Calculated properties

crystal & system & theory & remark & free-surface segregation energy from a substitutional site in bulk MoSi2 (negative if bound) (antisite atom on the MoSi2 fracture surface) [eV] \\
\hline
Si substituting for Mo at the coincidence interface of tetragonal MoSi2(110) with two sheets of graphene & 0.71 nm² of interface per antisite defect, lattices rotated 13.9° and matched at 4:13 surface cells, imposed graphene strains 2.1% and 1.8% & r2SCAN+rVV10 & not checked against measurements; an idealized interface, with no sites tried inside the graphene & -4.72 \\